When the (111) surface plane of HfRhCuSn (space group F-43m) (outermost layer Sn, subsurface Rh) is calculated with r2SCAN meta-GGA, the work function Φ is 4.54 eV.